Simulation summary

r²SCAN run on AlB2-type ZrB2 in P6/mmm, (10-11) surface, slab: large finished: *OH adsorption energy ΔE from r2SCAN = -1.90 eV
r²SCAN run on beta-Mn-type Pd₃Ag₂S(211) slab finished: *OH adsorption energy ΔE from r2SCAN = -0.13 eV, *OOH adsorption energy ΔE from r2SCAN = 3.20 eV, r2SCAN adsorption energy difference (OH minus OOH) = -3.328 eV
r²SCAN run on Ti₃Co₄Cu(112̄0) slab in R3̄m finished: *OH adsorption energy ΔE from r2SCAN = -1.97 eV, r²SCAN ΔE_ads(Cl) = -2.35 eV, E_ads(Cl) − E_ads(OH) (r²SCAN) = -0.377 eV
r²SCAN run on CaPd₃O₄(211) slab in Pm3̄n, slab: large finished: *OH adsorption energy ΔE from r2SCAN = -0.57 eV
r²SCAN run on HoMoC₂(001) slab in Pnma finished: *OH adsorption energy ΔE from r2SCAN = -1.97 eV
r²SCAN run on Sc₆Rh₅(001) slab in Immm finished: *OH adsorption energy ΔE from r2SCAN = -2.01 eV, *OOH adsorption energy ΔE from r2SCAN = 1.64 eV, r2SCAN adsorption energy difference (OH minus OOH) = -3.651 eV
r²SCAN run on MgPt₂Ga₂(011̄1) slab in P3̄m1, slab: large finished: *OH adsorption energy ΔE from r2SCAN = -0.27 eV, *OOH adsorption energy ΔE from r2SCAN = 3.11 eV, r2SCAN adsorption energy difference (OH minus OOH) = -3.375 eV
r²SCAN run on Ba2GdNbO6 in I4/m, (001) surface, slab: large finished: *OH adsorption energy ΔE from r2SCAN = 0.168 eV